Computed values

Formula & Space group & Theory & Result \\
\hline
WIr$_{2}$ & C2/m & DFT (PBEsol) & density of states within about 0.2 eV of the Fermi energy 0.781 states/eV per atom \\
MnWP2 & P63/mmc & r2SCAN meta-GGA & density of states within about 0.2 eV of the Fermi energy 0.437 states/eV per atom; largest on-site spin moment 2.617 μ_B \\